With r2SCAN+rVV10, we obtain for free-standing 2H-MoTe2 monolayer with an adsorbed Sc atom (remark: the same atoms are lower as another defect; not checked against measurements) an E_form of the neutral defect relative to bulk hcp Sc of 2.29 eV. With rev-vdW-DF2, we obtain for an adatom of W on free-standing monolayer WSe2 (2H) under 2% biaxial compression (remark: the same atoms are lower as another defect; not checked against measurements) an E_form (neutral, bcc W reference) of 7.47 eV, an E_f (q = 0, W-rich) of 7.47 eV and an E_f (q = 0, Se-rich) of 8.91 eV.